DFT results

formula; space group; functional; result
orthorhombic Ba3CaSn2Bi2; Fmmm; DFT-r2SCAN; avg. distance from Ba to its 12 NNs 3.716 Å
BaCa3P4As4; Cm; DFT-PBEsol; "avg. distance from Ba to its 12 NNs 3.333 Å; avg. distance from Ca to its 12 NNs 3.249 Å"
monoclinic Ba3SrLi3AgAs4; Cm; DFT-PBEsol; "avg. distance from Ba to its 12 NNs 3.409 Å; avg. distance from Sr to its 12 NNs 3.337 Å"
monoclinic BaSrCaWO6; Cm; DFT-r2SCAN; "avg. distance from Ba to its 12 NNs 2.961 Å; avg. distance from Sr to its 12 NNs 2.954 Å"
monoclinic Ba2PdPtH8; C2/m; DFT-r2SCAN; avg. distance from Ba to its 12 NNs 2.864 Å